Simulation summary

Crystal  Case  Functional  Remark  Result
gas-phase protolysis Pt(acac)2 + (CH3)2NNH2 → Pt(CH3N(CH3)NH)(acac) + Hacac  Hacac: acetylacetone (enol), acac: acetylacetonate  PW6B95-D3(BJ)//ωB97X-D3(BJ)  the same calculation in ωB97M-V missed its lab check on transition metals' reaction enthalpies  ΔH_rxn at 298 K 53.6 kJ mol⁻¹
Cu(Me-amd)(g) + Cl(g) → Cu(CH3NC(CH2)NCH3)(g) + HCl(g)  Me-amd: N,N'-dimethylacetamidinate  CCSD(T)//ωB97X-D3(BJ)  the same calculation in ωB97M-V missed its lab check on transition metals' reaction enthalpies  ΔH_rxn at 298 K -24.6 kJ mol⁻¹
gas-phase oxidative addition WCp2 + N2H4 → W(NH2)2Cp2  -  r2SCAN-D4//ωB97X-D3(BJ)  the same calculation in ωB97M-V missed its lab check on transition metals' reaction enthalpies; strong spin-orbit coupling is left out  ΔH_rxn at 298 K -257.9 kJ mol⁻¹
gas-phase reaction In(CH3)2F + HF → In(CH3)F2 + CH4  -  PBE0-D3(BJ)//ωB97X-D3(BJ)  -  ΔH_rxn at 298 K -74.1 kJ mol⁻¹
the gas-phase ligand exchange W(CH3)3F3 + Al(CH3)3 → W(CH3)4F2 + Al(CH3)2F  -  PBE0-D3(BJ)//ωB97X-D3(BJ)  not checked against measurements  ΔH_rxn at 298 K -46.2 kJ mol⁻¹
vapor-phase conversion of B(CH2CH3)2(CH3) and Zn(C2H5)2 into B(CH2CH3)3 and Zn(C2H5)(CH3) by exchange of ligands  -  PBE0-D3(BJ)//ωB97X-D3(BJ)  not checked against measurements  ΔH_rxn at 298 K -11.0 kJ mol⁻¹
vapor-phase conversion of TiH2Br2 and AlH3 into TiH3Br and AlH2Br by exchange of ligands  -  CCSD(T)//ωB97X-D3(BJ)  not checked against measurements  ΔH_rxn at 298 K 55.3 kJ mol⁻¹
oxidative addition MoCl4(g) + SiHCl3(g) → MoH(SiCl3)Cl4(g)  -  PBE0-D3(BJ)//ωB97X-D3(BJ)  the same calculation in ωB97M-V missed its lab check on transition metals' reaction enthalpies  ΔH_rxn at 298 K 125.8 kJ mol⁻¹
the gas-phase ligand exchange TaH3Cp2 + Al(CH3)3 → TaH2(CH3)Cp2 + AlH(CH3)2  -  PBE0-D3(BJ)//ωB97X-D3(BJ)  not checked against measurements  ΔH_rxn at 298 K 71.4 kJ mol⁻¹
gas-phase reaction SiF4 + HBr → SiBrF3 + HF  -  PW6B95-D3(BJ)//ωB97X-D3(BJ)  -  ΔH_rxn at 298 K 64.4 kJ mol⁻¹
vapor-phase conversion of TaH3(CH3O)2 and BH3 into TaH4(CH3O) and BH2OCH3 by exchange of ligands  -  r2SCAN-D4//ωB97X-D3(BJ)  not checked against measurements  ΔH_rxn at 298 K 52.9 kJ mol⁻¹
gas-phase reaction Co(tmeda)Cl2 + Cl → Co(CH3N(CH2)CH2CH2N(CH3)CH3)Cl2 + HCl  tmeda: tetramethylethylenediamine  PBE0-D3(BJ)//ωB97X-D3(BJ)  the same calculation in ωB97M-V missed its lab check on transition metals' reaction enthalpies; spin-contaminated  ΔH_rxn at 298 K -75.1 kJ mol⁻¹
gas-phase protolysis Pt(CH3)3Cp + N2H4 → Pt(NH2NH)(CH3)2Cp + CH4  -  PBE0-D3(BJ)//ωB97X-D3(BJ)  the same calculation in ωB97M-V missed its lab check on transition metals' reaction enthalpies  ΔH_rxn at 298 K -1.5 kJ mol⁻¹
the gas-phase protolysis ZrCl4 + HBr → ZrBrCl3 + HCl  -  CCSD(T)//ωB97X-D3(BJ)  the same calculation in ωB97M-V missed its lab check on transition metals' reaction enthalpies  ΔH_rxn at 298 K -1.9 kJ mol⁻¹
gas-phase reaction between SiH2I2 and SiHCl yielding the insertion product SiH2ISiHClI  -  CCSD(T)//ωB97X-D3(BJ)  -  ΔH_rxn at 298 K -193.6 kJ mol⁻¹
gas-phase protolysis Pt(CH3)(cod)F + HF → Pt(cod)F2 + CH4  cod: 1,5-cyclooctadiene  PW6B95-D3(BJ)//ωB97X-D3(BJ)  the same calculation in ωB97M-V missed its lab check on transition metals' reaction enthalpies  ΔH_rxn at 298 K -29.0 kJ mol⁻¹
gas-phase protolysis NbH3Cp2 + CH3OH → NbH2(CH3O)Cp2 + H2  -  r2SCAN-D4//ωB97X-D3(BJ)  the same calculation in ωB97M-V missed its lab check on transition metals' reaction enthalpies  ΔH_rxn at 298 K -16.8 kJ mol⁻¹
gas-phase reaction InH2(CH3) + H2 → InH3 + CH4  -  r2SCAN-D4//ωB97X-D3(BJ)  -  ΔH_rxn at 298 K -36.5 kJ mol⁻¹
gas-phase abstraction Ti(N(CH3)2)2Cl2 + H → Ti(CH3NCH2)(N(CH3)2)Cl2 + H2  -  PBE0-D3(BJ)//ωB97X-D3(BJ)  the same calculation in ωB97M-V missed its lab check on transition metals' reaction enthalpies  ΔH_rxn at 298 K -90.9 kJ mol⁻¹
gas-phase reaction Mo(NH2)Cl4 + NH3 → Mo(NH2)2Cl3 + HCl  -  PBE0-D3(BJ)//ωB97X-D3(BJ)  the same calculation in ωB97M-V missed its lab check on transition metals' reaction enthalpies  ΔH_rxn at 298 K 19.2 kJ mol⁻¹
vapor-phase conversion of AlF3 and SiCl(CH3)3 into AlClF2 and SiF(CH3)3 by exchange of ligands  -  PBE0-D3(BJ)//ωB97X-D3(BJ)  not checked against measurements  ΔH_rxn at 298 K -14.4 kJ mol⁻¹
reaction Si(CH3)3(N(CH3)2)(g) + HBr(g) → SiBr(CH3)2(N(CH3)2)(g) + CH4(g)  -  PBE0-D3(BJ)//ωB97X-D3(BJ)  -  ΔH_rxn at 298 K -121.1 kJ mol⁻¹
gas-phase reaction Ir(hfac)(CO)2 + H2O → IrH(hfac)(OH)(CO)2  hfac: hexafluoroacetylacetonate  r2SCAN-D4//ωB97X-D3(BJ)  the same calculation in ωB97M-V missed its lab check on transition metals' reaction enthalpies  ΔH_rxn at 298 K 20.0 kJ mol⁻¹
vapor-phase conversion of CoCl2 and SiH2Cl2 into CoHCl and SiHCl3 by exchange of ligands  -  PBE0-D3(BJ)//ωB97X-D3(BJ)  not checked against measurements  ΔH_rxn at 298 K 59.4 kJ mol⁻¹
gas-phase abstraction from RhCl3 by GeH3 to form RhCl2 and GeH3Cl  -  r2SCAN-D4//ωB97X-D3(BJ)  the same calculation in ωB97M-V missed its lab check on transition metals' reaction enthalpies; a ground state's spin is unsure  ΔH_rxn at 298 K -178.6 kJ mol⁻¹
the gas-phase oxidative addition Ru(Me-amd)2(CO) + CH4 → RuH(Me-amd)2(CH3)(CO)  Me-amd: N,N'-dimethylacetamidinate  ωB97M-V//ωB97X-D3(BJ)  this method missed its lab check on transition metals' reaction enthalpies; a species has a lower, rearranged form; the path may end in a higher isomer of the product  ΔH_rxn at 298 K 80.7 kJ mol⁻¹; ΔG of reaction at 100 °C and 1 bar 134.4 kJ mol⁻¹; ΔG of reaction at 200 °C and 1 bar 148.2 kJ mol⁻¹; ΔG of reaction at 300 °C and 1 bar 161.7 kJ mol⁻¹; ΔG of reaction at 400 °C and 1 bar 174.8 kJ mol⁻¹
vapor-phase conversion of TaBr5 and TiCl4 into TaBr4Cl and TiBrCl3 by exchange of ligands  -  r2SCAN-D4//ωB97X-D3(BJ)  not checked against measurements  ΔH_rxn at 298 K -4.4 kJ mol⁻¹
oxidative addition W(CO)5(g) + HBr(g) → WHBr(CO)5(g)  -  ωB97M-V//ωB97X-D3(BJ)  this method missed its lab check on transition metals' reaction enthalpies; the path may end in a higher isomer of the product  ΔH_rxn at 298 K -140.5 kJ mol⁻¹; ΔG of reaction at 100 °C and 1 bar -89.0 kJ mol⁻¹; ΔG of reaction at 200 °C and 1 bar -74.8 kJ mol⁻¹; ΔG of reaction at 300 °C and 1 bar -60.6 kJ mol⁻¹; ΔG of reaction at 400 °C and 1 bar -46.6 kJ mol⁻¹
gas-phase silylation Sc(Me-amd)Cp2 + Si2H6 → Sc(SiH3)Cp2 + SiH3N(C(CH3)(NCH3))(CH3)  Me-amd: N,N'-dimethylacetamidinate  PW6B95-D3(BJ)//ωB97X-D3(BJ)  not checked against measurements  ΔH_rxn at 298 K 128.3 kJ mol⁻¹
gas-phase abstraction ScCp2Cl + SiH3 → ScCp2 + SiH3Cl  -  PW6B95-D3(BJ)//ωB97X-D3(BJ)  the same calculation in ωB97M-V missed its lab check on transition metals' reaction enthalpies  ΔH_rxn at 298 K 30.1 kJ mol⁻¹
gas-phase reaction CuCl + CH3CH2OH → Cu(CH3CH2O) + HCl  -  PBE0-D3(BJ)//ωB97X-D3(BJ)  the same calculation in ωB97M-V missed its lab check on transition metals' reaction enthalpies  ΔH_rxn at 298 K 124.8 kJ mol⁻¹
vapor-phase conversion of SiH2I2 and Ga(CH3)3 into SiHI2CH3 and GaH(CH3)2 by exchange of ligands  -  ωB97M-V//ωB97X-D3(BJ)  not checked against measurements  ΔH_rxn at 298 K -25.4 kJ mol⁻¹; ΔG of reaction at 100 °C and 1 bar -26.7 kJ mol⁻¹; ΔG of reaction at 200 °C and 1 bar -27.4 kJ mol⁻¹; ΔG of reaction at 300 °C and 1 bar -28.3 kJ mol⁻¹; ΔG of reaction at 400 °C and 1 bar -29.2 kJ mol⁻¹